DFT results

Formula & System & Method & Remark & Calculated mean in-gap impurity-band position ⟨E$_{IB}$⟩ − E$_{VBM}$ [eV] & Calculated bottom of the impurity band in the band gap, measured from the valence band maximum [eV] & Calculated energy above the VBM of the top of the impurity band in the bandgap [eV] & Degree of filling of the impurity band in the forbidden gap [%] & Cd contribution to the impurity band in the band gap [%] & Weight of the in-gap impurity band on the neighbors of Cd [%] \\
\hline
BP (F-43m) with Cd replacing 1.56% of the B atoms (6.7×10²⁰ cm⁻³) & neutral dopants on a regular lattice, r2SCAN cell of the dopant-free crystal, SOC off & HSE06 on r²SCAN geometries & not checked against measurements; its carriers are neither clearly free nor bound; the valence band edge is ill-defined & 0.28 & 0.05 & 0.47 & 81 & 13 & 29 \\